[ωB97M-V/SMD//B3LYP-D4 with no outer waters] aqueous [ZnCl2(OH)(H2O)]⁻, tetrahedral, singlet: IAO partial charge of Zn = 1.46 e, IAO atomic charge averaged over the Cl ligands = -0.83 e, IAO fragment charge of the hydroxido ligand = -0.85 e, intrinsic atomic orbital (IAO) charge of the aqua ligand = 0.05 e, highest IAO charge on any H atom = 0.433 e
[ωB97M-V/SMD//B3LYP-D4 with no outer waters] aqueous species Zn(C2H4N4)(H2O)5²⁺, octahedral, singlet, ligand bound by 1 ring N, protonated at ring N; ligand, in any protonation state: 3-amino-1,2,4-triazole: IAO partial charge of Zn = 1.56 e, intrinsic atomic orbital charge on the 3-amino-1,2,4-triazole ligand = 0.09 e, average intrinsic atomic orbital (IAO) charge per coordinated water molecule = 0.07 e, highest IAO charge on any H atom = 0.435 e
[ωB97M-V/SMD//B3LYP-D4 with no outer waters] [Zn(C2H2N3)(H2O)5]+ in water, octahedral, singlet, ligand bound by 1 ring N; ligand, in any protonation state: 1,2,4-triazole: IAO partial charge of Zn = 1.56 e, intrinsic atomic orbital charge on the 1,2,4-triazole ligand = -0.79 e, average intrinsic atomic orbital (IAO) charge per coordinated water molecule = 0.05 e, highest IAO charge on any H atom = 0.433 e
[ωB97M-V/SMD//B3LYP-D4 with no outer waters] [Zn(C3H4N2)(OH)(H2O)3]+ in water, trigonal bipyramidal, singlet, ligand bound by 1 ring N, protonated at ring N; ligand, in any protonation state: imidazole: IAO partial charge of Zn = 1.54 e, intrinsic atomic orbital charge on the imidazole ligand = 0.12 e, average intrinsic atomic orbital (IAO) charge per coordinated water molecule = 0.06 e, IAO fragment charge of the hydroxido ligand = -0.83 e, highest IAO charge on any H atom = 0.435 e
[ωB97M-V/SMD//B3LYP-D4 with no outer waters] [Zn(OH)4]2- in aqueous media, tetrahedral, spin multiplicity 1: IAO partial charge of Zn = 1.52 e, mean IAO fragment charge per hydroxido ligand = -0.88 e, highest IAO charge on any H atom = 0.360 e
[ωB97M-V/SMD//B3LYP-D4 with no outer waters] [Zn(CH2N5)(OH)(H2O)2]⁰(aq), distorted tetrahedral, singlet, ligand bound by 1 ring N; ligand, in any protonation state: 5-aminotetrazolate: IAO partial charge of Zn = 1.54 e, intrinsic atomic orbital charge on the 5-aminotetrazolate ligand = -0.81 e, average intrinsic atomic orbital (IAO) charge per coordinated water molecule = 0.04 e, IAO fragment charge of the hydroxido ligand = -0.82 e, highest IAO charge on any H atom = 0.441 e
[ωB97M-V/SMD//B3LYP-D4 with no outer waters] aqueous [ZnCl3(OH)]²⁻, tetrahedral, singlet: IAO partial charge of Zn = 1.43 e, IAO atomic charge averaged over the Cl ligands = -0.85 e, IAO fragment charge of the hydroxido ligand = -0.87 e, highest IAO charge on any H atom = 0.364 e
[ωB97M-V/SMD//B3LYP-D4 with no outer waters] aqueous [Zn(SO3)(H2O)5], octahedral, singlet, ligand bound by 1 O; ligand, in any protonation state: sulfite: IAO partial charge of Zn = 1.54 e, Σq_IAO over the SO3 ligand = -1.59 e, average intrinsic atomic orbital (IAO) charge per coordinated water molecule = 0.01 e, highest IAO charge on any H atom = 0.432 e
[ωB97M-V/SMD//B3LYP-D4 with no outer waters] aqueous species Zn(NH3)2(H2O)4²⁺, octahedral, spin multiplicity 1: IAO partial charge of Zn = 1.55 e, average intrinsic atomic orbital (IAO) charge per ammonia ligand = 0.11 e, average intrinsic atomic orbital (IAO) charge per coordinated water molecule = 0.06 e, highest IAO charge on any H atom = 0.431 e
[ωB97M-V/SMD//B3LYP-D4 with no outer waters] aqueous species Zn(C2H3N3)(H2O)5²⁺, octahedral, singlet, ligand bound by 1 ring N, protonated at ring N; ligand, in any protonation state: 1,2,3-triazole: IAO partial charge of Zn = 1.56 e, intrinsic atomic orbital charge on the 1,2,3-triazole ligand = 0.12 e, average intrinsic atomic orbital (IAO) charge per coordinated water molecule = 0.06 e, highest IAO charge on any H atom = 0.435 e
[ωB97M-V/SMD//B3LYP-D4 with no outer waters] aqueous [Zn(C4H4O5)(H2O)5], octahedral, singlet, ligand bound by 1 carboxyl O, protonated at alcohol O; ligand, in any protonation state: L-malate: IAO partial charge of Zn = 1.56 e, intrinsic atomic orbital charge on the L-malate ligand = -1.64 e, average intrinsic atomic orbital (IAO) charge per coordinated water molecule = 0.01 e, highest IAO charge on any H atom = 0.432 e
[ωB97M-V/SMD//B3LYP-D4 with no outer waters] aqueous [Zn(C4H2O4)(H2O)5], octahedral, singlet, ligand bound by 1 carboxyl O; ligand, in any protonation state: maleate: IAO partial charge of Zn = 1.56 e, intrinsic atomic orbital charge on the maleate ligand = -1.66 e, average intrinsic atomic orbital (IAO) charge per coordinated water molecule = 0.02 e, highest IAO charge on any H atom = 0.433 e
[ωB97M-V/SMD//B3LYP-D4 with no outer waters] [Zn(HO2)3(H2O)2]⁻ dissolved in water, trigonal bipyramidal, singlet, ligand bound by 3 O, protonated at O ×3; ligand, in any protonation state: peroxide: IAO partial charge of Zn = 1.54 e, mean q_IAO per HO2 ligand = -0.82 e, average intrinsic atomic orbital (IAO) charge per coordinated water molecule = -0.04 e, highest IAO charge on any H atom = 0.420 e
[ωB97M-V/SMD//B3LYP-D4 with no outer waters] aqueous species Zn(NH2OH)(H2O)5²⁺, octahedral, singlet, ligand bound by 1 amine N, protonated at O on N; ligand, in any protonation state: hydroxylamine (remark: a structure keeps a stray imaginary mode): IAO partial charge of Zn = 1.57 e, Σq_IAO over the NH2OH ligand = 0.12 e, average intrinsic atomic orbital (IAO) charge per coordinated water molecule = 0.06 e, highest IAO charge on any H atom = 0.436 e
[ωB97M-V/SMD//B3LYP-D4 with no outer waters] [Zn(C6H5O2)(H2O)4]+ in water, octahedral, singlet, ligand bound by 1 phenolic O and 1 phenolic OH, protonated at coordinated phenolic O; ligand, in any protonation state: catecholate: IAO partial charge of Zn = 1.56 e, intrinsic atomic orbital charge on the catecholate ligand = -0.82 e, average intrinsic atomic orbital (IAO) charge per coordinated water molecule = 0.06 e, highest IAO charge on any H atom = 0.436 e
[ωB97M-V/SMD//B3LYP-D4 with no outer waters] aqueous species Zn(C2H8N2)2(H2O)2²⁺, octahedral, singlet, ligand bound by 4 amine N; ligand, in any protonation state: ethylenediamine: IAO partial charge of Zn = 1.51 e, mean intrinsic atomic orbital charge per ethylenediamine ligand = 0.19 e, average intrinsic atomic orbital (IAO) charge per coordinated water molecule = 0.05 e, highest IAO charge on any H atom = 0.425 e